Simulation summary

With DFT-r2SCAN, we obtain for amorphous Co₂₂Fe₄₈P₁₁Si₁₉ (remark: a learned potential made the glass) an isochoric specific heat capacity from harmonic phonons at 100 K of 0.243 J g⁻¹ K⁻¹, an isochoric specific heat capacity from harmonic phonons at 150 K of 0.345 J g⁻¹ K⁻¹, an isochoric specific heat capacity from harmonic phonons at 200 K of 0.403 J g⁻¹ K⁻¹, an isochoric specific heat capacity from harmonic phonons at 250 K of 0.437 J g⁻¹ K⁻¹, an isochoric specific heat capacity from harmonic phonons at 300 K of 0.459 J g⁻¹ K⁻¹ and an isochoric specific heat capacity from harmonic phonons at 400 K of 0.482 J g⁻¹ K⁻¹. With r2SCAN+rVV10, we obtain for amorphous Si₀.₆₁Al₀.₃₉OxNy (N/(N+O) = 0.17) (remark: a learned potential made the glass) an isochoric specific heat capacity from harmonic phonons at 500 K of 0.984 J g⁻¹ K⁻¹ and an isochoric specific heat capacity from harmonic phonons at 600 K of 1.05 J g⁻¹ K⁻¹. With r2SCAN+rVV10, we obtain for amorphous Sb₃₆Se₃₀Te₃₄ (remark: a learned potential made the glass) an isochoric specific heat capacity from harmonic phonons at 500 K of 0.223 J g⁻¹ K⁻¹ and an isochoric specific heat capacity from harmonic phonons at 600 K of 0.223 J g⁻¹ K⁻¹. Calculations on amorphous Al₀.₅₇Mg₀.₃₃Si₀.₁O₁.₃₈₅ with r2SCAN+rVV10 (remark: a learned potential made the glass) yield an isochoric specific heat capacity from harmonic phonons at 500 K of 1.03 J g⁻¹ K⁻¹ and an isochoric specific heat capacity from harmonic phonons at 600 K of 1.08 J g⁻¹ K⁻¹.